DFT (r2SCAN) gives Mg₂Ca₃Te₅ in #194 an electronic permittivity by r2SCAN of 6.46.

DFT (r2SCAN) predicts that HgPb₇Cs₈Br₂₄ in #2 has an electronic permittivity by r2SCAN of 4.21.

DFT (r2SCAN) predicts that Al₂CuPN₄ in #121 has an electronic permittivity by r2SCAN of 5.08.

DFT (r2SCAN) predicts that PbGaF7 in Imma has an electronic permittivity by r2SCAN of 2.25.

DFT (r2SCAN) predicts that Si₁₆C₁₅N in #6 has an electronic permittivity by r2SCAN of 6.85.

DFT (r2SCAN) predicts that Sr2NiO3 in Immm has an electronic permittivity by r2SCAN of 5.02.

DFT (r2SCAN) gives Na3Cu3P2 in R-3m an electronic permittivity by r2SCAN of 11.89.

DFT (r2SCAN) predicts that N₈O₁₆AgP₇F₄₈ in #65 has an electronic permittivity by r2SCAN of 1.98.

DFT (r2SCAN) predicts that TiDy₁₂Si₁₁O₄₁ in #8 has an electronic permittivity by r2SCAN of 3.22.

DFT (r2SCAN) predicts that wurtzite-derived Mg₂SbN₃ has an electronic permittivity by r2SCAN of 4.97.

DFT (r2SCAN) gives gamma-bismuth tungstate an electronic permittivity by r2SCAN of 5.68.

DFT (r2SCAN) gives Cu₃K₃P₂ in #166 an electronic permittivity by r2SCAN of 6.94.